Simulation summary

- Sr2GaSn [Amm2]: r2SCAN lightness (L*) 72, a* coordinate in CIELAB color space 0.00, b* -2, chroma in the CIE L*a*b* colour space 2
- SrLaB12 [Fm-3m]: r2SCAN lightness (L*) 58, a* coordinate in CIELAB color space -8, b* -6, chroma in the CIE L*a*b* colour space 10
- V2FePt [P4/mmm]: r2SCAN lightness (L*) 83, a* coordinate in CIELAB color space 0.00, b* -1, chroma in the CIE L*a*b* colour space 1
- TiRuIrIn [F-43m]: r2SCAN lightness (L*) 77, a* coordinate in CIELAB color space 6, b* -4, chroma in the CIE L*a*b* colour space 7